First-principles data

r2SCANh run on nickel(II) phosphate (Ni₃(PO₄)₂) (space group No. 166), species: O2, start: crystal finished: first-step weight loss due to O₂ release = 19.7 %